- Bi$_3$SbS$_6$(100) surface (#36), 10.9 Å thick film: sX-LDA (remark: doubtful: the cells may differ in a second way, such as a distortion that only some of them made, so their differences needn't come from the stated change) valence band maximum below the vacuum level 5.69 eV
- CuAlTe$_2$ (#6), nanosheet, 1L: r2SCAN+D3(BJ) valence band maximum below the vacuum level 4.72 eV
- Pt2Se3Te, sheet: r²SCAN valence band maximum below the vacuum level 5.43 eV
- LiRhS$_2$(10$\bar{1}$0) surface (#164), 6.2 Å thick film: GGA-PBEsol valence band maximum below the vacuum level 5.62 eV
- MgHgSe$_2$(100) surface (#33), 7.4 Å thick film: GGA-PBEsol valence band maximum below the vacuum level 5.85 eV
- Ba$_2$GeNAs(010) surface (#11), 4.2 Å thick film: HSE valence band maximum below the vacuum level 3.25 eV
- ZrPt2S6 (C2/m), sheet, 1 layer: HSE06+D3 valence band maximum below the vacuum level 6.66 eV
- NaLi4NBr2 (R-3m), (11-20) surface, 3.8 Å film: HSE valence band maximum below the vacuum level 3.87 eV
- Cs$_2$MoOF$_5$, slab model of the (100) surface, parent-cubic {110} orientation, with a thickness of about 10 Å: HSE valence band maximum below the vacuum level 6.08 eV
- AgInHfS$_3$(010) surface (#63), 15.0 Å thick film: GGA-PBEsol valence band maximum below the vacuum level 4.96 eV
- GeO$_2$(100) surface (#12), 13.7 Å thick film: r2SCAN+rVV10 valence band maximum below the vacuum level 8.86 eV
- α-cristobalite BeF$_2$(001) surface, 8.3 Å thick film: TPSS valence band maximum below the vacuum level 9.46 eV
- Li$_2$BaAs$_2$(100) surface (#139), 11.2 Å thick film: TM valence band maximum below the vacuum level 2.71 eV
- SrPb$_2$F$_6$(100) surface (#71), 8.3 Å thick film: LDA valence band maximum below the vacuum level 6.29 eV
- MgGeN2 (P21/c), (010) surface, 9.8 Å film: r²SCAN valence band maximum below the vacuum level 5.63 eV
- GaAlSb$_2$(110) surface (#29), 10.6 Å thick film: TPSS valence band maximum below the vacuum level 4.36 eV